{"compound": "the reaction Mo(CH2CHCH2)Cp(CO)2(g) + 7 O2(g) → Mo(s) + 6 CO2(g) + 4 CO(g) + 5 H2(g)", "method": "RPBE//rev-vdW-DF2", "remark": "this method missed its lab check, putting depositions too far uphill", "ΔE_rxn (electronic) [eV]": -23.78, "reaction Gibbs energy at 200 °C with all gaseous species at partial pressures of 1 bar [eV]": -28.99, "reaction Gibbs energy at 300 °C with all gaseous species at partial pressures of 1 bar [eV]": -29.89, "reaction Gibbs energy at 400 °C with all gaseous species at partial pressures of 1 bar [eV]": -30.79}
{"compound": "reaction Pt(CH3)2(cod)(g) + 20 N2O(g) → Pt(s) + 10 CO2(g) + 9 H2(g) + 20 N2(g)", "system": "cod: 1,5-cyclooctadiene", "method": "optB88-vdW//rev-vdW-DF2", "remark": "this method missed its lab check, putting depositions too far uphill", "ΔE_rxn (electronic) [eV]": -46.10, "reaction Gibbs energy at 200 °C with all gaseous species at partial pressures of 1 bar [eV]": -60.50, "reaction Gibbs energy at 300 °C with all gaseous species at partial pressures of 1 bar [eV]": -62.98, "reaction Gibbs energy at 400 °C with all gaseous species at partial pressures of 1 bar [eV]": -65.51}
{"compound": "balanced reaction WO2Cl2(g) + 3 H2(g) ⟶ W(s) + 2 H2O(g) + 2 HCl(g)", "method": "rev-vdW-DF2", "remark": "this method missed its lab check, putting depositions too far uphill", "ΔE_rxn (electronic) [eV]": 0.78, "reaction Gibbs energy at 200 °C with all gaseous species at partial pressures of 1 bar [eV]": 1.00, "reaction Gibbs energy at 300 °C with all gaseous species at partial pressures of 1 bar [eV]": 0.97, "reaction Gibbs energy at 400 °C with all gaseous species at partial pressures of 1 bar [eV]": 0.95}
{"compound": "reaction 13/2 [AlH(CH3)2]2(g) + [NiCl2]2(g) → Ni2Al3(s) + 6 Al(CH3)3(g) + 4 Al(CH3)2Cl(g) + 13/2 H2(g)", "method": "rev-vdW-DF2", "remark": "this method missed its lab check, putting depositions too far uphill", "ΔE_rxn (electronic) [eV]": -5.49, "reaction Gibbs energy at 200 °C with all gaseous species at partial pressures of 1 bar [eV]": -11.76, "reaction Gibbs energy at 300 °C with all gaseous species at partial pressures of 1 bar [eV]": -12.96, "reaction Gibbs energy at 400 °C with all gaseous species at partial pressures of 1 bar [eV]": -14.16}
{"compound": "reaction 1/2 [ScCl3]2(g) + SiCl4(g) + 7/2 H2(g) → ScSi(s) + 7 HCl(g)", "method": "RPBE//rev-vdW-DF2", "remark": "this method missed its lab check, putting depositions too far uphill", "ΔE_rxn (electronic) [eV]": 6.31, "reaction Gibbs energy at 200 °C with all gaseous species at partial pressures of 1 bar [eV]": 4.91, "reaction Gibbs energy at 300 °C with all gaseous species at partial pressures of 1 bar [eV]": 4.62, "reaction Gibbs energy at 400 °C with all gaseous species at partial pressures of 1 bar [eV]": 4.33}
{"compound": "reaction Co(CO)3(NO)(g) + O3(g) → Co(s) + 3 CO2(g) + NO(g)", "method": "RPBE//rev-vdW-DF2", "remark": "this method missed its lab check, putting depositions too far uphill", "ΔE_rxn (electronic) [eV]": -7.14, "reaction Gibbs energy at 200 °C with all gaseous species at partial pressures of 1 bar [eV]": -8.15, "reaction Gibbs energy at 300 °C with all gaseous species at partial pressures of 1 bar [eV]": -8.37, "reaction Gibbs energy at 400 °C with all gaseous species at partial pressures of 1 bar [eV]": -8.58}
{"compound": "gas–solid reaction RuF5(g) + 4 AlH(CH3)2(g) → RuAl(s) + 2 Al(CH3)2F(g) + AlF3(g) + 4 CH4(g), written per RuF5 molecule", "method": "rev-vdW-DF2", "remark": "this method missed its lab check, putting depositions too far uphill", "ΔE_rxn (electronic) [eV]": -16.73, "reaction Gibbs energy at 200 °C with all gaseous species at partial pressures of 1 bar [eV]": -16.75, "reaction Gibbs energy at 300 °C with all gaseous species at partial pressures of 1 bar [eV]": -16.84, "reaction Gibbs energy at 400 °C with all gaseous species at partial pressures of 1 bar [eV]": -16.92}
{"compound": "reaction Ni(tmeda)Cl2(g) + HCHO(g) → Ni(s) + tmeda(g) + CO(g) + 2 HCl(g)", "system": "tmeda: tetramethylethylenediamine", "method": "r2SCAN+rVV10//rev-vdW-DF2", "remark": "this method missed its lab check, putting depositions too far uphill", "ΔE_rxn (electronic) [eV]": 1.87, "reaction Gibbs energy at 200 °C with all gaseous species at partial pressures of 1 bar [eV]": 0.11, "reaction Gibbs energy at 300 °C with all gaseous species at partial pressures of 1 bar [eV]": -0.20, "reaction Gibbs energy at 400 °C with all gaseous species at partial pressures of 1 bar [eV]": -0.51}
{"compound": "reaction Mo((CH3)3CN)2(N(CH3)2)2(g) + 8/3 SiH3Cl(g) → MoSi2(s) + 2/3 SiCl4(g) + 2 CH3C(CH2)CH3(g) + 2 CH3NCH2(g) + 6 H2(g) + N2(g)", "method": "r2SCAN+rVV10//rev-vdW-DF2", "remark": "this method missed its lab check, putting depositions too far uphill", "ΔE_rxn (electronic) [eV]": 2.42, "reaction Gibbs energy at 200 °C with all gaseous species at partial pressures of 1 bar [eV]": -3.41, "reaction Gibbs energy at 300 °C with all gaseous species at partial pressures of 1 bar [eV]": -4.44, "reaction Gibbs energy at 400 °C with all gaseous species at partial pressures of 1 bar [eV]": -5.49}
{"compound": "TiSi2(s) formation via TiCl4(g) + 6 SiH2I2(g) → TiSi2(s) + 4 SiClI3(g) + 6 H2(g)", "method": "r2SCAN+rVV10//rev-vdW-DF2", "remark": "this method missed its lab check, putting depositions too far uphill", "ΔE_rxn (electronic) [eV]": 0.01, "reaction Gibbs energy at 200 °C with all gaseous species at partial pressures of 1 bar [eV]": -1.19, "reaction Gibbs energy at 300 °C with all gaseous species at partial pressures of 1 bar [eV]": -1.40, "reaction Gibbs energy at 400 °C with all gaseous species at partial pressures of 1 bar [eV]": -1.62}
{"compound": "the reaction [Cu(iPr-amd)]2(g) → 2 Cu(s) + 15/2 C(s) + 2 N2(g) + 17/2 CH4(g)", "system": "iPr-amd: N,N'-diisopropylacetamidinate", "method": "rev-vdW-DF2", "remark": "this method missed its lab check, putting depositions too far uphill", "ΔE_rxn (electronic) [eV]": -4.00, "reaction Gibbs energy at 200 °C with all gaseous species at partial pressures of 1 bar [eV]": -11.11, "reaction Gibbs energy at 300 °C with all gaseous species at partial pressures of 1 bar [eV]": -12.42, "reaction Gibbs energy at 400 °C with all gaseous species at partial pressures of 1 bar [eV]": -13.70}
{"compound": "5 Ti(C6H6)2 + 3 SiH4 → Ti5Si3 + 10 C6H6 + 6 H2 (Ti5Si3 solid, all other species gaseous)", "method": "RPBE//rev-vdW-DF2", "remark": "this method missed its lab check, putting depositions too far uphill", "ΔE_rxn (electronic) [eV]": -8.28, "reaction Gibbs energy at 200 °C with all gaseous species at partial pressures of 1 bar [eV]": -13.04, "reaction Gibbs energy at 300 °C with all gaseous species at partial pressures of 1 bar [eV]": -14.01, "reaction Gibbs energy at 400 °C with all gaseous species at partial pressures of 1 bar [eV]": -14.99}